Simulation summary

## Hf(NEtMe)4 adsorbed on β-Si3N4(0001) with 6.0 OH and 6.0 NH per nm², coverage 0.67 per nm², intact
ωB97M-V//r²SCAN+rVV10 results
remark: not checked against measurements; the surface is metastable, as it has a lower form; at best metastable, as a reacted form is lower in r2SCAN+rVV10
adsorption energy (negative if bound): -1.06 eV